{"compound": "V3GeS8", "space_group": "Immm", "method": "PBEsol", "remark": "doubtful: the cell and its end members may not have kept one structure", "enthalpy of mixing ΔH_mix from the P42/mnm end members VS2 and GeS2 [meV/atom]": 15.57}